Simulation summary

- Ti4P2N3 (space group P63/mmc): r2SCAN meta-GGA cell volume per atom 11.5 Å³ per atom
- Pb2Ru2Ti3 (space group I4/mmm): r2SCAN meta-GGA cell volume per atom 19.1 Å³ per atom